* Sc3In2Ga3BAl3N12 in P3: r2SCAN+D3(BJ)-ATM formation energy -1.1 eV per atom
* ordered Sn₀.₁₂₅Si₀.₃₇₅Ge₀.₅ in Pm, no. 6, neutral Ge on the Si site (next to 1 Ge and 3 Si), 32-atom supercell: PBE average nearest-neighbor outward relaxation at the defect site 0.046 angstrom, maximum atomic displacement in the host lattice 0.049 angstrom
* ordered AlAs₀.₅Sb₀.₅ in R3m, no. 160, (112̄0) facet, thickness t = 12.6 Å: PBEsol mean nearest-neighbour distance 2.505 angstrom, film thickness (nucleus to nucleus) 11.47 angstrom, minimum interatomic distance 2.433 angstrom
* InAl₂P₃ in Imm2, no. 44: PBE length of lattice vector a 3.991 angstrom, b lattice parameter 11.97 angstrom, c lattice constant 5.652 angstrom, mass per unit volume 3.218 g cm⁻³, mean nearest-neighbour distance 2.408 angstrom, minimum interatomic distance 2.377 angstrom